Relaxed structures from a DFT study of Si on C's site at the threading edge (a-type) dislocation in SiC (P63mc)

They can include metastable forms and reference structures, such as a clean host or a free molecule. Learned potentials proposed many of the starting structures, and made any amorphous part.

The defect in the dipole's cell (C239Si241, charge -2), relaxed in r2SCAN:
480
Lattice="13.9724 -16.1839 0.0157 16.7774 16.1839 -0.0009 0 0 10.0766" pbc="T T T"
Si 8.994 -8.555 0.008
Si 7.487 -5.951 0.008
Si 10.502 -5.925 0.008
Si 3.009 -3.261 0.008
Si 8.902 -3.316 0.017
Si 11.853 -3.194 0.01
Si 24.579 -3.068 0.015
Si 9.951 -0.523 0.013
Si 23.358 -0.308 0.026
Si 7.683 2.065 0.048
Si 25.445 2.311 0.012
Si 22.55 2.533 0.02
Si 9.025 4.883 0.004
Si 21.19 5.218 0.014
Si 19.655 7.744 0.006
Si 22.731 7.707 0.007
Si 21.205 10.267 0.006
Si 18.173 10.355 0.003
Si 16.81 13.052 0.001
Si 4.81 -0.772 0.057
Si 7.124 -0.808 0.119
Si 19.128 -0.251 0.061
C 14.783 -13.959 1.896
C 13.472 -11.269 1.898
C 16.603 -11.31 1.905
C 10.407 -11.246 1.893
C 8.995 -8.579 1.887
C 12.03 -8.601 1.894
C 15.11 -8.588 1.899
C 18.236 -8.586 1.905
C 21.338 -8.574 1.906
C 7.486 -5.986 1.88
C 10.508 -5.957 1.89
C 13.534 -5.906 1.895
C 16.627 -5.852 1.897
C 19.77 -5.751 1.91
C 22.927 -5.826 1.899
C 5.954 -3.447 1.863
C 8.924 -3.361 1.89
C 3.012 -3.263 1.886
C 11.863 -3.224 1.897
C 14.894 -3.169 1.898
C 21.474 -3.079 1.888
C 24.63 -3.102 1.911
C 18.028 -3.043 1.905
C 7.326 -0.794 1.913
C 4.653 -0.699 1.895
C 1.816 -0.491 1.876
C 10.051 -0.546 1.884
C 12.969 -0.458 1.883
C 15.933 -0.392 1.873
C 26.552 -0.418 1.895
C 29.581 -0.443 1.896
C 23.511 -0.341 1.891
C 18.813 -0.082 1.9
C 3.991 2.117 1.869
C 7.589 2.056 1.915
C 10.833 2.216 1.881
C 13.911 2.299 1.877
C 25.457 2.301 1.895
C 28.475 2.254 1.895
C 16.842 2.435 1.854
C 22.573 2.504 1.915
C 19.731 2.642 1.877
C 5.818 4.775 1.894
C 8.999 4.874 1.902
C 12.13 4.968 1.886
C 15.169 5.049 1.878
C 24.19 5.044 1.881
C 18.154 5.14 1.873
C 21.188 5.168 1.882
C 10.489 7.643 1.89
C 13.574 7.697 1.885
C 16.613 7.731 1.882
C 19.654 7.714 1.883
C 22.728 7.673 1.882
C 21.201 10.236 1.88
C 18.175 10.339 1.884
C 12.064 10.371 1.888
C 15.14 10.38 1.885
C 16.811 13.035 1.887
C 13.765 13.059 1.889
Si 13.168 -14.857 2.529
Si 11.899 -12.158 2.527
Si 14.991 -12.182 2.526
Si 19.793 -9.552 2.525
Si 10.491 -9.482 2.527
Si 13.555 -9.49 2.527
Si 16.663 -9.5 2.525
Si 5.953 -6.788 2.526
Si 8.999 -6.837 2.527
Si 12.027 -6.831 2.527
Si 15.095 -6.786 2.525
Si 18.222 -6.732 2.525
Si 21.336 -6.719 2.528
Si 7.457 -4.26 2.524
Si 4.455 -4.221 2.524
Si 10.424 -4.202 2.531
Si 13.414 -4.118 2.525
Si 16.519 -4.041 2.526
Si 22.999 -4.027 2.538
Si 26.148 -4.023 2.536
Si 19.755 -3.869 2.545
Si 5.99 -1.728 2.536
Si 8.738 -1.61 2.549
Si 3.177 -1.506 2.538
Si 11.568 -1.435 2.522
Si 14.53 -1.376 2.514
Si 17.544 -1.253 2.513
Si 24.96 -1.312 2.536
Si 28.012 -1.348 2.532
Si 5.401 0.968 2.541
Si 9.354 1.182 2.513
Si 2.29 1.264 2.518
Si 12.474 1.317 2.511
Si 15.486 1.392 2.506
Si 23.901 1.421 2.537
Si 26.896 1.353 2.528
Si 18.36 1.619 2.488
Si 7.448 3.841 2.518
Si 4.179 3.906 2.506
Si 10.619 4.008 2.509
Si 13.701 4.085 2.511
Si 25.633 4.074 2.527
Si 16.7 4.185 2.509
Si 19.678 4.344 2.517
Si 22.658 4.259 2.528
Si 8.942 6.691 2.515
Si 12.052 6.761 2.514
Si 15.108 6.817 2.516
Si 24.233 6.785 2.526
Si 18.13 6.87 2.52
Si 21.188 6.883 2.526
Si 10.499 9.45 2.515
Si 19.67 9.441 2.525
Si 13.595 9.479 2.516
Si 16.642 9.483 2.52
Si 15.258 12.15 2.519
Si 18.266 12.088 2.524
Si 17.055 14.811 2.518
Si 22.04 -1.381 2.612
Si 21.098 1.785 2.699
Si 20.246 -0.286 3.131
C 13.172 -14.862 4.426
C 11.91 -12.164 4.423
C 14.997 -12.179 4.425
C 19.797 -9.565 4.432
C 10.493 -9.493 4.419
C 13.559 -9.493 4.422
C 16.665 -9.497 4.426
C 8.998 -6.851 4.41
C 5.95 -6.797 4.405
C 12.023 -6.842 4.418
C 15.09 -6.795 4.425
C 18.223 -6.733 4.432
C 21.332 -6.718 4.436
C 7.457 -4.287 4.396
C 4.459 -4.231 4.394
C 10.412 -4.22 4.412
C 13.395 -4.137 4.419
C 16.496 -4.054 4.428
C 22.998 -4.02 4.449
C 26.162 -4.024 4.436
C 19.741 -3.827 4.446
C 5.998 -1.756 4.352
C 8.738 -1.649 4.418
C 3.185 -1.545 4.406
C 11.552 -1.47 4.414
C 14.498 -1.398 4.41
C 28.053 -1.357 4.426
C 17.497 -1.287 4.41
C 25.012 -1.296 4.427
C 5.193 0.972 4.361
C 9.512 1.204 4.404
C 2.256 1.273 4.42
C 12.499 1.307 4.413
C 15.51 1.376 4.407
C 23.826 1.423 4.422
C 26.893 1.35 4.423
C 18.446 1.614 4.402
C 7.441 3.777 4.419
C 4.171 3.914 4.411
C 10.629 4.01 4.411
C 13.701 4.072 4.41
C 25.634 4.066 4.421
C 16.707 4.169 4.406
C 19.693 4.329 4.396
C 22.652 4.26 4.405
C 8.933 6.677 4.418
C 12.055 6.758 4.414
C 15.111 6.805 4.41
C 24.231 6.778 4.412
C 18.135 6.857 4.405
C 21.185 6.887 4.404
C 10.501 9.445 4.42
C 19.67 9.437 4.403
C 13.603 9.473 4.414
C 16.648 9.471 4.408
C 15.276 12.138 4.411
C 18.273 12.071 4.402
C 17.084 14.793 4.411
C 22.078 -1.326 4.456
Si 14.782 -13.966 5.049
Si 10.42 -11.252 5.049
Si 13.486 -11.274 5.045
Si 16.617 -11.319 5.038
Si 8.996 -8.578 5.048
Si 12.032 -8.603 5.046
Si 15.113 -8.595 5.043
Si 18.243 -8.603 5.041
Si 21.335 -8.592 5.043
Si 7.482 -5.981 5.046
Si 10.494 -5.953 5.046
Si 13.521 -5.913 5.043
Si 16.617 -5.862 5.043
Si 19.769 -5.748 5.041
Si 5.976 -3.418 5.042
Si 3.034 -3.271 5.036
Si 8.886 -3.348 5.047
Si 11.825 -3.234 5.042
Si 14.854 -3.176 5.038
Si 17.988 -3.054 5.042
Si 24.636 -3.086 5.042
Si 4.728 -0.695 5
Si 7.283 -0.669 5.044
Si 12.918 -0.474 5.044
Si 15.898 -0.414 5.038
Si 18.84 -0.152 4.966
Si 7.734 1.75 5.041
Si 3.961 2.095 5.019
Si 10.883 2.215 5.027
Si 28.484 2.247 5.049
Si 13.924 2.28 5.034
Si 16.886 2.414 5.049
Si 22.496 2.543 5.043
Si 19.838 2.625 5.04
Si 5.833 4.72 5.023
Si 8.976 4.805 5.023
Si 12.12 4.959 5.031
Si 15.165 5.033 5.035
Si 18.159 5.126 5.044
Si 21.184 5.185 5.045
Si 10.48 7.627 5.031
Si 13.574 7.689 5.035
Si 16.617 7.723 5.039
Si 19.654 7.722 5.042
Si 22.727 7.68 5.046
Si 18.184 10.338 5.039
Si 21.21 10.25 5.042
Si 12.07 10.367 5.035
Si 15.152 10.374 5.037
Si 16.841 13.029 5.036
Si 13.793 13.055 5.034
Si 22.921 -5.816 5.052
Si 21.488 -2.951 5.077
Si 9.992 -0.561 5.052
Si 1.88 -0.498 5.051
Si 29.632 -0.452 5.055
Si 23.508 -0.386 5.054
Si 26.596 -0.428 5.051
Si 25.44 2.299 5.053
Si 24.196 5.047 5.053
C 14.815 -13.964 6.943
C 13.481 -11.266 6.935
C 16.607 -11.311 6.934
C 10.42 -11.241 6.934
C 8.999 -8.566 6.928
C 12.03 -8.59 6.933
C 15.11 -8.588 6.936
C 18.236 -8.598 6.941
C 21.338 -8.579 6.944
C 7.485 -5.978 6.92
C 10.492 -5.934 6.928
C 13.523 -5.897 6.934
C 16.621 -5.857 6.941
C 19.759 -5.761 6.942
C 5.947 -3.481 6.903
C 3.026 -3.275 6.907
C 8.865 -3.33 6.917
C 11.821 -3.216 6.928
C 14.871 -3.169 6.93
C 18.014 -3.074 6.943
C 24.598 -3.075 6.945
C 5.087 -0.79 6.892
C 6.746 -0.811 6.922
C 2.002 -0.508 6.936
C 9.821 -0.548 6.942
C 12.887 -0.469 6.931
C 15.918 -0.414 6.924
C 26.594 -0.42 6.942
C 29.657 -0.449 6.943
C 18.961 -0.316 6.855
C 23.563 -0.339 6.939
C 4.048 2.112 6.929
C 7.641 2.064 6.945
C 10.852 2.226 6.928
C 13.92 2.291 6.923
C 25.485 2.303 6.935
C 28.502 2.251 6.937
C 16.903 2.364 6.927
C 22.599 2.549 6.899
C 19.785 2.581 6.899
C 5.832 4.761 6.926
C 9.013 4.876 6.92
C 12.136 4.978 6.923
C 15.186 5.034 6.922
C 18.175 5.125 6.92
C 24.196 5.064 6.93
C 21.186 5.193 6.913
C 10.482 7.66 6.927
C 13.578 7.702 6.925
C 16.621 7.731 6.921
C 19.651 7.728 6.917
C 22.726 7.692 6.921
C 21.197 10.242 6.915
C 18.179 10.346 6.918
C 12.057 10.386 6.929
C 15.146 10.387 6.924
C 16.835 13.037 6.92
C 13.772 13.064 6.924
C 22.889 -5.77 6.953
C 21.329 -2.903 6.978
Si 4.572 -2.48 7.547
Si 17.32 0.579 7.544
Si 5.852 2.88 7.541
Si 7.396 5.732 7.547
Si 10.532 5.836 7.549
Si 16.489 -13.116 7.567
Si 13.323 -13.045 7.569
Si 18.229 -10.462 7.561
Si 11.976 -10.36 7.567
Si 15.071 -10.391 7.564
Si 8.956 -10.298 7.57
Si 7.491 -7.684 7.567
Si 10.518 -7.685 7.567
Si 13.564 -7.686 7.564
Si 16.666 -7.683 7.562
Si 19.782 -7.638 7.562
Si 5.959 -5.149 7.563
Si 8.961 -5.063 7.567
Si 11.968 -4.994 7.563
Si 15.03 -4.968 7.56
Si 18.144 -4.896 7.56
Si 24.488 -4.881 7.564
Si 21.321 -4.803 7.568
Si 7.325 -2.5 7.555
Si 10.242 -2.316 7.563
Si 13.261 -2.255 7.56
Si 16.338 -2.202 7.558
Si 26.248 -2.197 7.567
Si 19.53 -2.077 7.553
Si 23.078 -2.095 7.571
Si 3.732 0.333 7.557
Si 8.066 0.316 7.602
Si 0.538 0.447 7.558
Si 11.243 0.447 7.565
Si 14.308 0.509 7.56
Si 25.153 0.531 7.576
Si 28.193 0.48 7.572
Si 22.335 0.838 7.558
Si 20.121 0.878 7.551
Si 9.151 3.062 7.552
Si 12.314 3.185 7.556
Si 27.044 3.178 7.569
Si 15.348 3.255 7.557
Si 24.111 3.33 7.565
Si 18.274 3.391 7.552
Si 21.2 3.505 7.582
Si 13.628 5.915 7.554
Si 16.651 5.982 7.558
Si 19.663 6.018 7.565
Si 22.717 5.985 7.57
Si 21.192 8.538 7.563
Si 8.91 8.562 7.552
Si 12.024 8.584 7.553
Si 15.101 8.617 7.556
Si 18.143 8.609 7.559
Si 19.726 11.176 7.558
Si 13.631 11.284 7.554
Si 16.701 11.272 7.556
Si 18.415 13.91 7.555
Si 15.371 13.963 7.554
C 7.492 -7.678 9.447
C 5.961 -5.136 9.438
C 4.518 -2.482 9.429
C 7.402 -2.507 9.431
C 3.542 0.362 9.431
C 11.36 0.471 9.448
C 14.398 0.532 9.447
C 17.449 0.606 9.434
C 12.354 3.206 9.449
C 15.383 3.278 9.437
C 24.074 3.327 9.448
C 18.312 3.397 9.426
C 21.204 3.546 9.438
C 13.644 5.929 9.447
C 16.664 5.988 9.441
C 19.667 6.029 9.442
C 22.72 5.995 9.444
C 21.195 8.541 9.445
C 15.1 8.624 9.448
C 18.14 8.612 9.446
C 19.71 11.173 9.447
C 16.684 11.279 9.45
C 18.364 13.918 9.447
C 15.325 13.97 9.45
C 14.415 -15.724 9.46
C 16.449 -13.101 9.466
C 13.284 -13.034 9.463
C 18.223 -10.454 9.471
C 11.959 -10.354 9.459
C 15.055 -10.382 9.465
C 8.942 -10.297 9.451
C 10.52 -7.686 9.454
C 13.565 -7.678 9.461
C 16.667 -7.674 9.466
C 19.78 -7.625 9.471
C 8.984 -5.067 9.451
C 11.989 -4.985 9.458
C 15.048 -4.955 9.461
C 18.158 -4.883 9.467
C 24.478 -4.874 9.469
C 21.323 -4.811 9.469
C 10.307 -2.304 9.455
C 13.318 -2.24 9.458
C 16.391 -2.186 9.461
C 26.205 -2.189 9.469
C 19.584 -2.058 9.498
C 23.033 -2.098 9.478
C 8.311 0.36 9.454
C 28.114 0.492 9.462
C 25.031 0.552 9.466
C 20.403 0.896 9.457
C 22.041 0.857 9.457
C 5.836 2.856 9.458
C 9.192 3.091 9.461
C 27.007 3.189 9.457
C 7.396 5.743 9.458
C 10.548 5.854 9.454
C 8.912 8.567 9.454
C 12.025 8.595 9.452
C 13.615 11.292 9.451
Si 14.783 -13.96 10.084
Si 13.465 -11.261 10.085
Si 16.595 -11.312 10.085
Si 10.404 -11.232 10.085
Si 12.028 -8.582 10.084
Si 15.107 -8.582 10.082
Si 18.235 -8.596 10.082
Si 21.338 -8.578 10.084
Si 13.533 -5.883 10.081
Si 16.63 -5.845 10.079
Si 19.761 -5.766 10.085
Si 22.893 -5.776 10.08
Si 5.959 -3.414 10.075
Si 14.902 -3.148 10.081
Si 18.045 -3.055 10.084
Si 21.349 -2.955 10.084
Si 1.898 -0.491 10.07
Si 12.962 -0.445 10.077
Si 16.01 -0.387 10.068
Si 26.502 -0.408 10.088
Si 29.588 -0.437 10.087
Si 4.012 2.102 10.066
Si 10.879 2.236 10.073
Si 13.953 2.307 10.069
Si 28.465 2.258 10.086
Si 16.939 2.383 10.053
Si 19.826 2.584 10.083
Si 5.831 4.751 10.069
Si 12.148 4.985 10.071
Si 15.196 5.048 10.07
Si 18.189 5.134 10.074
Si 24.181 5.066 10.082
Si 10.486 7.662 10.071
Si 13.579 7.71 10.072
Si 16.623 7.739 10.076
Si 12.05 10.394 10.072
Si 15.137 10.396 10.075
Si 13.745 13.076 10.075

The defect in the dipole's cell (C239Si241, charge -2), relaxed in r2SCAN:
480
Lattice="13.9724 -16.1839 0.0157 16.7774 16.1839 -0.0009 0 0 10.0766" pbc="T T T"
Si 19.746 -5.726 0.018
Si 22.87 -5.713 0.016
Si 3.002 -3.28 0.005
Si 8.893 -3.328 0.01
Si 11.842 -3.193 0.01
Si 14.887 -3.139 0.012
Si 18.019 -3.041 0.021
Si 24.566 -3.034 0.015
Si 9.933 -0.517 0.007
Si 12.947 -0.44 0.009
Si 16.006 -0.38 0.024
Si 26.517 -0.394 0.023
Si 23.378 -0.273 0.025
Si 4.059 2.111 0.011
Si 7.652 2.106 0.023
Si 16.808 13.04 0
Si 13.743 13.082 -0.001
Si 4.795 -0.78 0.078
Si 7.096 -0.799 0.11
Si 19.129 -0.26 0.104
C 5.947 -3.483 1.848
C 19.756 2.522 1.836
C 22.627 2.495 1.845
C 14.862 -13.965 1.899
C 13.507 -11.271 1.897
C 16.638 -11.311 1.907
C 10.445 -11.241 1.886
C 9.001 -8.592 1.881
C 12.04 -8.6 1.892
C 15.117 -8.588 1.901
C 18.233 -8.558 1.907
C 21.331 -8.521 1.91
C 7.477 -6.014 1.876
C 10.494 -5.958 1.888
C 13.52 -5.904 1.897
C 16.603 -5.846 1.903
C 19.747 -5.705 1.915
C 22.881 -5.706 1.913
C 8.888 -3.356 1.887
C 3.015 -3.277 1.886
C 11.831 -3.22 1.898
C 14.858 -3.168 1.903
C 17.976 -3.058 1.913
C 24.616 -3.059 1.909
C 21.348 -2.835 1.878
C 4.66 -0.695 1.925
C 7.261 -0.748 1.942
C 1.837 -0.498 1.874
C 10.004 -0.536 1.885
C 12.93 -0.452 1.892
C 15.909 -0.402 1.901
C 26.571 -0.406 1.907
C 29.607 -0.444 1.898
C 23.546 -0.287 1.887
C 18.84 -0.172 1.89
C 4.124 2.091 1.896
C 7.517 2.065 1.905
C 10.777 2.225 1.894
C 13.877 2.3 1.885
C 25.533 2.328 1.876
C 28.539 2.257 1.891
C 16.855 2.389 1.87
C 5.826 4.822 1.893
C 8.979 4.9 1.901
C 12.104 4.984 1.891
C 15.163 5.032 1.882
C 24.207 5.031 1.872
C 18.171 5.08 1.87
C 21.189 5.115 1.869
C 22.723 7.638 1.874
C 10.464 7.694 1.894
C 13.564 7.701 1.887
C 16.616 7.703 1.88
C 19.652 7.676 1.874
C 21.195 10.204 1.872
C 18.175 10.318 1.881
C 12.052 10.397 1.889
C 15.138 10.371 1.885
C 16.817 13.025 1.887
C 13.767 13.063 1.889
Si 21.678 -0.823 2.341
Si 13.227 -14.859 2.526
Si 11.932 -12.157 2.523
Si 15.029 -12.182 2.522
Si 10.504 -9.487 2.522
Si 13.568 -9.491 2.525
Si 16.674 -9.488 2.526
Si 19.791 -9.494 2.526
Si 8.996 -6.861 2.522
Si 5.942 -6.833 2.519
Si 12.024 -6.833 2.525
Si 15.088 -6.784 2.527
Si 18.207 -6.697 2.531
Si 21.315 -6.641 2.532
Si 4.44 -4.264 2.514
Si 7.444 -4.3 2.516
Si 10.406 -4.206 2.523
Si 13.394 -4.116 2.527
Si 16.486 -4.032 2.532
Si 26.125 -3.994 2.535
Si 19.692 -3.793 2.545
Si 22.924 -3.831 2.539
Si 5.956 -1.786 2.511
Si 8.702 -1.606 2.524
Si 3.181 -1.517 2.532
Si 11.543 -1.432 2.523
Si 14.516 -1.375 2.526
Si 17.599 -1.254 2.529
Si 24.928 -1.28 2.535
Si 28.018 -1.344 2.533
Si 5.75 0.95 2.465
Si 9.295 1.195 2.506
Si 2.385 1.25 2.503
Si 12.44 1.324 2.515
Si 15.477 1.379 2.515
Si 26.948 1.364 2.526
Si 18.405 1.487 2.494
Si 21.171 1.537 2.488
Si 23.973 1.468 2.508
Si 4.221 3.913 2.499
Si 7.428 3.904 2.5
Si 10.597 4.03 2.51
Si 13.687 4.087 2.513
Si 16.708 4.136 2.51
Si 25.665 4.083 2.517
Si 19.7 4.222 2.508
Si 22.668 4.2 2.511
Si 8.926 6.743 2.515
Si 12.032 6.789 2.516
Si 15.102 6.8 2.515
Si 18.135 6.811 2.514
Si 21.181 6.821 2.517
Si 24.236 6.756 2.517
Si 19.661 9.396 2.518
Si 10.462 9.529 2.519
Si 13.58 9.487 2.517
Si 16.638 9.456 2.517
Si 15.252 12.143 2.518
Si 18.261 12.066 2.52
Si 17.067 14.8 2.516
C 5.944 -1.872 4.329
C 21.188 1.602 4.335
C 13.276 -14.865 4.426
C 11.954 -12.165 4.419
C 15.044 -12.188 4.423
C 10.513 -9.492 4.413
C 13.573 -9.5 4.421
C 16.674 -9.5 4.429
C 19.792 -9.513 4.435
C 8.997 -6.87 4.405
C 5.94 -6.837 4.4
C 12.019 -6.846 4.416
C 15.075 -6.798 4.427
C 18.193 -6.731 4.437
C 21.313 -6.664 4.44
C 4.435 -4.289 4.387
C 7.445 -4.329 4.392
C 10.399 -4.233 4.406
C 13.365 -4.135 4.422
C 16.448 -4.057 4.435
C 26.148 -3.999 4.436
C 22.944 -3.879 4.448
C 8.73 -1.685 4.403
C 3.225 -1.538 4.406
C 11.504 -1.46 4.418
C 14.469 -1.4 4.422
C 28.066 -1.356 4.427
C 17.518 -1.307 4.427
C 24.972 -1.286 4.43
C 5.676 1.041 4.414
C 9.262 1.187 4.423
C 2.421 1.254 4.415
C 12.383 1.312 4.42
C 15.417 1.362 4.416
C 27.001 1.357 4.421
C 18.352 1.505 4.402
C 24.044 1.491 4.404
C 4.223 3.921 4.41
C 7.417 3.876 4.415
C 10.581 4.015 4.415
C 13.664 4.072 4.413
C 16.688 4.128 4.407
C 25.69 4.086 4.411
C 19.682 4.238 4.388
C 22.684 4.222 4.389
C 8.92 6.723 4.419
C 12.027 6.775 4.416
C 15.096 6.792 4.41
C 18.126 6.813 4.399
C 21.178 6.826 4.395
C 24.241 6.762 4.402
C 19.658 9.39 4.397
C 10.47 9.506 4.423
C 13.588 9.48 4.415
C 16.643 9.453 4.406
C 15.278 12.134 4.411
C 18.279 12.058 4.4
C 17.117 14.784 4.411
C 19.645 -3.879 4.451
Si 21.255 -0.608 4.558
Si 14.887 -13.973 5.046
Si 13.517 -11.281 5.043
Si 16.64 -11.316 5.039
Si 10.454 -11.25 5.042
Si 9 -8.602 5.041
Si 12.041 -8.609 5.043
Si 15.115 -8.595 5.044
Si 18.228 -8.571 5.046
Si 21.33 -8.528 5.047
Si 7.473 -6.034 5.041
Si 10.489 -5.976 5.043
Si 13.509 -5.913 5.045
Si 16.592 -5.853 5.049
Si 19.726 -5.729 5.045
Si 22.888 -5.716 5.049
Si 5.943 -3.527 5.046
Si 8.88 -3.413 5.048
Si 3.039 -3.293 5.034
Si 11.806 -3.236 5.044
Si 14.827 -3.174 5.046
Si 4.777 -0.712 5.001
Si 12.889 -0.472 5.049
Si 15.898 -0.418 5.043
Si 26.603 -0.412 5.048
Si 18.91 -0.212 5.025
Si 7.512 2.025 5.038
Si 4.12 2.106 5.02
Si 10.759 2.215 5.039
Si 28.566 2.243 5.047
Si 13.856 2.275 5.041
Si 25.556 2.322 5.046
Si 16.846 2.351 5.043
Si 19.769 2.484 5.003
Si 22.611 2.469 4.999
Si 5.825 4.814 5.03
Si 8.974 4.878 5.027
Si 12.098 4.967 5.033
Si 15.159 5.01 5.034
Si 24.208 5.022 5.035
Si 18.165 5.065 5.03
Si 21.183 5.094 5.021
Si 22.717 7.625 5.035
Si 10.466 7.68 5.033
Si 13.565 7.69 5.035
Si 16.616 7.693 5.034
Si 19.649 7.663 5.033
Si 21.191 10.188 5.037
Si 18.182 10.309 5.034
Si 12.059 10.394 5.036
Si 15.148 10.365 5.036
Si 16.845 13.016 5.035
Si 13.792 13.06 5.035
Si 17.943 -3.06 5.052
Si 24.622 -3.048 5.052
Si 21.29 -2.931 5.079
Si 7.243 -1.001 5.092
Si 9.947 -0.555 5.065
Si 1.911 -0.508 5.056
Si 29.659 -0.454 5.054
Si 23.563 -0.216 5.076
C 14.877 -13.966 6.941
C 13.512 -11.268 6.933
C 16.633 -11.306 6.936
C 10.452 -11.239 6.928
C 9.007 -8.578 6.921
C 12.041 -8.592 6.93
C 15.115 -8.586 6.938
C 18.232 -8.574 6.946
C 21.332 -8.536 6.947
C 7.48 -6.001 6.915
C 10.488 -5.943 6.925
C 13.513 -5.896 6.935
C 16.601 -5.85 6.946
C 5.946 -3.502 6.908
C 3.034 -3.287 6.903
C 8.859 -3.346 6.915
C 11.801 -3.215 6.928
C 14.841 -3.165 6.938
C 24.6 -3.053 6.95
C 5.122 -0.788 6.875
C 6.76 -0.807 6.89
C 2.038 -0.512 6.938
C 9.79 -0.542 6.943
C 12.849 -0.462 6.936
C 15.879 -0.413 6.932
C 26.625 -0.41 6.939
C 29.691 -0.45 6.941
C 18.873 -0.311 6.932
C 4.115 2.114 6.924
C 7.586 2.095 6.935
C 10.793 2.235 6.934
C 13.873 2.293 6.931
C 25.544 2.315 6.932
C 28.559 2.253 6.936
C 16.867 2.351 6.927
C 19.761 2.55 6.884
C 22.64 2.538 6.877
C 5.834 4.803 6.932
C 8.996 4.91 6.923
C 12.111 4.989 6.926
C 15.168 5.026 6.922
C 18.168 5.098 6.909
C 24.215 5.055 6.913
C 21.188 5.16 6.892
C 10.468 7.693 6.929
C 13.568 7.705 6.926
C 16.616 7.715 6.918
C 19.648 7.698 6.909
C 22.724 7.664 6.912
C 21.193 10.215 6.911
C 18.18 10.329 6.914
C 12.052 10.404 6.931
C 15.145 10.382 6.924
C 16.845 13.029 6.919
C 13.78 13.069 6.925
C 19.739 -5.738 6.95
C 22.874 -5.718 6.952
C 17.973 -3.075 6.952
C 21.286 -2.891 7.003
C 23.618 -0.309 6.963
Si 4.57 -2.498 7.545
Si 22.339 0.84 7.544
Si 24.134 3.318 7.549
Si 18.268 3.356 7.547
Si 21.2 3.456 7.539
Si 16.529 -13.108 7.568
Si 13.367 -13.046 7.567
Si 11.996 -10.364 7.564
Si 15.087 -10.386 7.564
Si 18.231 -10.423 7.567
Si 8.968 -10.316 7.561
Si 7.487 -7.718 7.56
Si 10.52 -7.701 7.563
Si 13.566 -7.685 7.565
Si 16.659 -7.665 7.567
Si 19.772 -7.596 7.569
Si 22.875 -7.567 7.57
Si 5.951 -5.188 7.562
Si 8.956 -5.094 7.566
Si 11.961 -4.999 7.564
Si 15.015 -4.959 7.566
Si 18.122 -4.878 7.57
Si 21.298 -4.756 7.586
Si 24.482 -4.85 7.57
Si 7.331 -2.543 7.569
Si 10.235 -2.324 7.565
Si 13.245 -2.25 7.564
Si 16.313 -2.191 7.568
Si 26.254 -2.181 7.569
Si 19.472 -2.052 7.582
Si 23.073 -2.064 7.573
Si 3.755 0.34 7.566
Si 8.079 0.34 7.585
Si 0.565 0.446 7.559
Si 11.225 0.456 7.569
Si 14.287 0.51 7.567
Si 28.222 0.483 7.57
Si 17.288 0.577 7.578
Si 25.192 0.553 7.587
Si 20.099 0.856 7.553
Si 5.845 2.934 7.568
Si 9.13 3.1 7.557
Si 12.285 3.195 7.559
Si 15.332 3.245 7.56
Si 27.087 3.181 7.567
Si 7.391 5.788 7.553
Si 10.524 5.872 7.553
Si 13.622 5.916 7.555
Si 22.716 5.944 7.554
Si 16.653 5.956 7.554
Si 19.664 5.974 7.552
Si 21.187 8.499 7.555
Si 12.022 8.605 7.555
Si 15.101 8.607 7.555
Si 18.144 8.581 7.554
Si 19.723 11.15 7.554
Si 13.632 11.289 7.555
Si 16.701 11.258 7.554
Si 18.419 13.898 7.554
Si 15.379 13.961 7.553
C 8.961 -10.306 9.443
C 7.491 -7.699 9.44
C 5.956 -5.155 9.433
C 8.972 -5.075 9.45
C 4.514 -2.483 9.427
C 7.388 -2.502 9.437
C 3.566 0.37 9.434
C 8.27 0.38 9.443
C 17.414 0.613 9.449
C 20.408 0.865 9.433
C 22.048 0.853 9.431
C 27.058 3.196 9.45
C 15.364 3.271 9.444
C 24.111 3.327 9.42
C 18.302 3.375 9.416
C 21.207 3.514 9.405
C 13.632 5.931 9.45
C 16.662 5.97 9.44
C 19.668 6 9.431
C 22.724 5.968 9.431
C 21.194 8.516 9.437
C 15.1 8.617 9.448
C 18.141 8.593 9.441
C 19.711 11.159 9.444
C 16.687 11.27 9.448
C 18.371 13.911 9.445
C 15.335 13.97 9.449
C 14.443 -15.722 9.458
C 16.503 -13.099 9.471
C 13.335 -13.033 9.461
C 11.987 -10.353 9.456
C 15.079 -10.379 9.466
C 18.232 -10.427 9.473
C 10.523 -7.69 9.451
C 13.569 -7.675 9.461
C 16.663 -7.661 9.469
C 19.771 -7.594 9.476
C 22.876 -7.568 9.476
C 11.976 -4.983 9.459
C 15.032 -4.947 9.465
C 18.135 -4.872 9.473
C 21.302 -4.775 9.486
C 24.472 -4.846 9.472
C 10.284 -2.3 9.454
C 13.292 -2.234 9.461
C 16.364 -2.18 9.471
C 26.213 -2.175 9.471
C 19.546 -2.061 9.495
C 23.028 -2.07 9.476
C 11.326 0.481 9.45
C 14.367 0.534 9.456
C 28.145 0.497 9.462
C 25.073 0.573 9.468
C 5.848 2.891 9.466
C 9.157 3.117 9.464
C 12.318 3.215 9.456
C 7.391 5.787 9.46
C 10.533 5.883 9.458
C 12.02 8.612 9.454
C 13.617 11.297 9.452
Si 14.826 -13.959 10.085
Si 13.493 -11.26 10.083
Si 16.619 -11.299 10.086
Si 10.43 -11.232 10.08
Si 8.999 -8.573 10.079
Si 12.038 -8.584 10.082
Si 15.115 -8.575 10.084
Si 18.234 -8.562 10.085
Si 21.332 -8.524 10.088
Si 7.48 -5.981 10.08
Si 10.499 -5.935 10.082
Si 13.529 -5.88 10.083
Si 16.619 -5.83 10.085
Si 5.945 -3.44 10.063
Si 21.293 -2.884 10.075
Si 1.905 -0.499 10.069
Si 29.603 -0.439 10.089
Si 10.852 2.249 10.079
Si 13.937 2.308 10.076
Si 25.483 2.328 10.079
Si 28.505 2.261 10.083
Si 16.937 2.365 10.072
Si 19.824 2.541 10.062
Si 22.58 2.529 10.068
Si 5.835 4.806 10.07
Si 9.012 4.925 10.077
Si 12.133 5.002 10.075
Si 15.191 5.036 10.072
Si 24.194 5.047 10.073
Si 18.193 5.095 10.07
Si 21.19 5.17 10.077
Si 10.473 7.704 10.073
Si 13.571 7.714 10.073
Si 16.622 7.716 10.073
Si 19.653 7.706 10.075
Si 22.727 7.67 10.076
Si 21.197 10.233 10.076
Si 18.169 10.331 10.076
Si 12.039 10.416 10.073
Si 15.132 10.389 10.074
